DFT results

an isolated pair of neutral Sc atoms, lowest electronic state found, classical scattering by the repulsive part of the potential, by centre-of-mass energy
functional: scalar-relativistic LDA
remark: not checked against measurements
diffusion cross-section Q⁽¹⁾ at E = 100 eV: 3.27 Å²
diffusion cross-section Q⁽¹⁾ at E = 300 eV: 1.91 Å²
diffusion cross-section Q⁽¹⁾ at E = 1000 eV: 0.958 Å²
diffusion cross-section Q⁽¹⁾ at E = 3000 eV: 0.442 Å²

the gas-phase dissociative electron attachment e⁻ + Ru(CO)(PF3) → Ru(CO)⁻ + PF3
functional: ωB97M-V//ωB97X-D3(BJ)
remark: not checked against measurements; a ground state's spin is unsure
reaction threshold energy from thermochemistry at 0 K: 0.59 eV

cubic iridium (Fm3̄m), compression ∥ [100], all other σij = 0
functional: RPBE
compressive true stress σ_true at 0.8% compressive strain: 3.52 GPa
compressive true stress σ_true at 2% compressive strain: 9.01 GPa
compressive true stress σ_true at 4% compressive strain: 18.4 GPa
compressive true stress σ_true at 6% compressive strain: 27.7 GPa
compressive true stress σ_true at 8% compressive strain: 36.3 GPa

tetragonal rutile tin dioxide, Sc-for-Sn substitution, at the chemical-potential limit giving the lowest formation energy, Δμ(Sc) = -8.01 eV, Δμ(Sn) = -3.41 eV (elemental references)
functional: r2SCAN with HSE06 band edges + a polaron self-interaction correction
remark: not checked against measurements
defect formation energy at the valence band maximum (q = 0): 2.08 eV

OH-terminated SiO₂(101) (α-cristobalite, single silanols, 4.9 OH nm⁻²), etch step (*O)3TiF + HF(g) + H2O(g) → (*O)2TiF2···*OH + H2O(g) (HF adding across the Ti-O back bond, with H2O as the proton's relay; Ti in place of the reacting Si atom), supercell cross-section 1.63 nm²
functional: transition-state theory on RPBE//r2SCAN+rVV10
remark: r2SCAN+rVV10 missed its lab check on barriers; a lower adsorbed state, with the proton already passed, may exist; the products lie above the transition state
log10 k (k in s⁻¹, reaction from the adsorbed state, 25 °C): 8.2
log10 k (k in s⁻¹, reaction from the adsorbed state, 250 °C): 10.0
log10 k (k in s⁻¹, reaction from the adsorbed state, 600 °C): 11.0

one Mg atom on free-standing graphene with a divacancy rebuilt as three pentagons and three heptagons, where it lands
functional: r2SCAN+rVV10
QB(Mg): 1.03 e
Hirshfeld magnetic moment of Mg: 0.74 μB
total spin moment of the cell: 0.86 μB
nearest-neighbor Mg–C distance: 2.43 Å

a-InGaZnO₄ (cooling rate 270 K/ps), O atom (neighbours Ga at 1.90 Å (which has 4 O), Ga at 1.91 Å (4 O), Zn at 2.11 Å (5 O), In at 2.27 Å (5 O)), melt-quench model no. 7, without defects
functional: HSE06 ΔSCF on r2SCAN geometries
remark: not checked against measurements; a learned potential made the glass
O 1s binding energy relative to the average for oxygen in the defect-free film: 0.47 eV

the reaction Nb(CH3)* + H* → Nb* + CH4* on Si-terminated NbSi2(10-12)
functional: rev-vdW-DF2
remark: this method puts whole depositions too far uphill; the surface itself rearranges
ΔE of reaction with adsorbates at infinite separation: 0.30 eV

amorphous SiOCN (hydrogen content 11 at.%, cell composition Si₄₀O₄₀N₁₈C₁₀H₁₄), reaction Si-C + H2 → Si-H + H-C of one molecule with one Si-C bond, at one 1.83 Å bond picked as typical, with the attacked Si bonded to 1 O, 1 N and 2 C, and the leaving C to 4 Si at angles of 105°, 107° and 117° to the bond
functional: r2SCAN+rVV10
remark: this method missed its lab check on reaction energies; the glass is a bond-switching model
E(product) − E(empty glass) − E(free molecule): 0.69 eV

pair of neutral Ca and Lu atoms in vacuum, lowest-energy state found, with respect to the isolated atoms
functional: scalar-relativistic ωB97M-V
remark: not checked against measurements
V(r = 1.3 Å): 43.06 eV
V(r = 1.4 Å): 29.92 eV
V(r = 1.5 Å): 21.04 eV
V(r = 1.6 Å): 14.99 eV
V(r = 1.8 Å): 7.791 eV
V(r = 2 Å): 4.297 eV

amorphous oxide with a metal composition of In:Ga:Zn = 2:1:1, In atom (bonded to 5 O; 2.79 Å from the defect) at interstitial H (charge -1; as a hydroxyl; nearest metals Zn at 2.5 Å, Zn at 2.6 Å, In at 2.6 Å, In at 2.8 Å and Ga at 2.8 Å)
functional: HSE06 on r2SCAN geometries
remark: such values missed their lab check, which had only other elements; a learned potential made the glass; metals trap two of the electrons, and in HSE06 such forms are almost never as stable as charge +1; includes a lasting rearrangement of the glass
¹¹⁵In nuclear quadrupole coupling constant (C_Q): 264 MHz

gas-phase dissociation Zr(OMe)2⁺ → Zr(OMe) + OCH3⁺ (rearranged)
functional: ωB97M-V//ωB97X-D3(BJ)
remark: not checked against measurements
0 K dissociation energy: 6.25 eV

amorphous oxide with a metal composition of In:Ga:Zn = 2:2:1, O atom (bonded to 2 In, 1 Ga and 1 Zn; to 1 In, 1 Ga and 2 Zn without the defect; 3.22 Å from the defect) at interstitial H (charge +1; as a hydroxyl; nearest metals In at 2.5 Å, In at 2.7 Å, In at 2.7 Å, In at 2.7 Å and Zn at 2.7 Å)
functional: r²SCAN
remark: not checked against measurements; a learned potential made the glass; includes a lasting rearrangement of the glass; without the cell's charged background, about 0.2 eV higher per unit of positive charge; with the core hole its sign may differ
ΔEB(O 1s, initial state) with respect to the pristine-film O average: -0.51 eV
initial-state oxygen 1s core-electron binding energy minus that of the same atom without the defect: -0.39 eV

twin boundary on (211) in C11b MoSi₂
functional: r²SCAN
minimum Mo-Mo internuclear distance: 3.13 Å
nearest-neighbor Mo-Si distance (shortest): 2.45 Å
minimum Si-Si internuclear distance: 2.41 Å

a single Cu adatom on two layers of pseudomorphic Pd on Mo(110)
functional: r2SCAN+rVV10
remark: the adatom is partly embedded, or the surface buckles under it; probably depends on the cell's size; the added element's arrangement is assumed
closest Pd separation at the energetically most favourable adsorption site: 2.44 Å
Δz from the clean surface's topmost atom, at the most stable binding site: 1.52 Å
Bader charge in the most favourable adsorption site: 0.25 e
adatom local spin magnetic moment, magnitude, by Hirshfeld analysis at the energetically most favorable site: 0.00 μB

Cu₂O(100) with 5.6×10¹⁴ cm⁻² bridging OH (copper native oxide model), reaction C4H12NOSi* + H2 → C4H13NOSi + H* at a full inhibitor layer of bis(dimethylamino)dimethylsilane (bound by SiMe2(NMe2)2 + H* → SiC4H12N* + C2H7N; 1.4 per nm²), A = 1.43 nm², P = 10 Pa
functional: transition-state theory on optB88-vdW//r2SCAN+rVV10
remark: r2SCAN+rVV10 missed its lab check on layers' densities and losses
activation energy of the reaction from the adsorbed state, from the local Arrhenius slope at 250 °C: 0.95 eV
log10 of the forward rate constant from the adsorbed state (s⁻¹) at 250 °C: 1.6
lg(k_rev/s⁻¹), T = 250 °C: 12.4
log10 γ (γ = reaction probability per collision) at 250 °C: -12.1